Simulation summary

| Crystal | Symmetry | Theory | Result |
|---|---|---|---|
| Sr2CrOsO6 | R-3, rhombohedral | HSE06 | computed Eg 2.2 eV |
| Rb2CuRhBr6 | R-3 | r²SCAN+rVV10 | lowest optic-mode frequency ω_opt,min 13 cm^-1; maximum zone-center phonon frequency with LO-TO splitting 227 cm^-1; ν(Cu) for oscillation in unison with its own images 90 cm^-1 |